Calculated properties

PET-OMAD-S (machine-learned potential) run on InSbTe2 (Fd-3m) finished: formation energy = -0.17 eV/atom
DFT-PBEsol run on Cu3VSe4 (Imm2) finished: formation energy = -0.33 eV/atom
DFT-PBEsol run on SrGaTaO5 (C2/c) finished: formation energy = -2.78 eV/atom
PET-OMat-S (machine-learned potential) run on W₂RuCo₂Si₄ (P3m1, no. 156) finished: formation energy = -0.18 eV/atom
DFT (LDA) run on Au2HgSiS3Se (Cm) (remark: doubtful: it includes the strain energy of another functional's geometry) finished: formation energy = -0.24 eV/atom
r²SCAN+SOC run on La2Zn3Si (Fmmm) (remark: doubtful: it includes the strain energy of another functional's geometry) finished: formation energy = -0.53 eV/atom
DFT-PBEsol run on Sc₂RuAlO₆ (R-3, no. 148) finished: formation energy = -2.70 eV/atom
PET-OMat-S (machine-learned potential) run on Pb₄MnSe₄Te (I-4, no. 82) finished: formation energy = -0.45 eV/atom
vdW-DF-cx run on In₅N₂Sb₃ (Imm2, no. 44) (remark: doubtful: it includes the strain energy of another functional's geometry) finished: formation energy = 0.04 eV/atom
DFT-PBEsol run on Ir₄PdNi (Amm2, no. 38) finished: formation energy = 0.10 eV/atom
DFT-r2SCAN run on Y₁₂AlSn₃ (P4/mmm, no. 123) finished: formation energy = -0.39 eV/atom
MACE-MPA-0 (machine-learned potential) run on Co₃AgCu₂ (P3m1, no. 156) finished: formation energy = 0.22 eV/atom
DFT-PBEsol run on HgBr₃ (C2, no. 5) finished: formation energy = -0.48 eV/atom
MACE-MPA-0 (machine-learned potential) run on Co₃Pd₂ (P4/mmm, no. 123) finished: formation energy = 0.07 eV/atom
r²SCAN+D3(BJ)-ATM run on Rb₃AsS₄ (I-43m, no. 217) finished: formation energy = -1.08 eV/atom
optB88-vdW run on V₂CoNiSi₂ (P-4m2, no. 115) (remark: doubtful: it includes the strain energy of another functional's geometry) finished: formation energy = -0.41 eV/atom